Computed values

1. Hf2EuN3 [P-3m1]: r2SCAN site moments (Eu) 6.58 μB
2. VPu3Na3S8 [R-3m]: r2SCAN site moments (Pu) 4.52 μB, site moments (V) 1.80 μB
3. NiCa3Sr [P-1]: r2SCAN+rVV10 site moments (Ni) 0.06 μB
4. NpGaAcO6 [P312]: r2SCAN+U site moments (Np) 1.07 μB, site moments (O) -0.05 μB
5. IrAmRa2O6 [Fm-3m]: r2SCAN site moments (Am) 5.04 μB, site moments (Ir) -0.66 μB, site moments (O) -0.13 μB
6. CaNiFeO9P2 [Pnma]: r2SCAN+U site moments (Fe) 3.38 μB
7. FeW3P6O24 [P1]: r2SCAN+U site moments (Fe) 4.10 μB
8. Cr2C3N6 [R-3c]: r2SCAN site moments (Cr) 2.48 μB, site moments (C) 0.03 μB
9. GaRhCe [Pnma]: r2SCAN site moments (Ce) 0.82 μB, site moments (Rh) -0.04 μB
10. Ni15Mn4Ta [P4/mmm]: r2SCAN site moments (Ta) -0.06 μB
11. TiYF6 [Immm]: r2SCAN+U site moments (Ti) 0.73 μB
12. MoMn4SiC [Cmc21]: r2SCAN site moments (Mo) -0.42 μB
13. Pd3Ni [P63/mmc]: r2SCAN site moments (Ni) 1.24 μB, site moments (Pd) 0.32 μB
14. Pd3Fe [I4/mmm]: r2SCAN site moments (Fe) 3.52 μB; vs measured: Pd3Fe (Cu3Au (L1_2) type, ordered, Pm-3m): ordered moment 3 μB (for Fe, extrapolated to 0 K, neutron diffraction and magnetization)
15. IrRh2CoO8 [P2/m]: r2SCAN+U site moments (Rh) 0.21 μB, site moments (Ir) -0.19 μB
16. Ga2Ir2Co2MnTi [P-4m2]: r2SCAN site moments (Ti) -0.32 μB, site moments (Mn) 3.38 μB, site moments (Co) 1.28 μB, site moments (Ir) 0.06 μB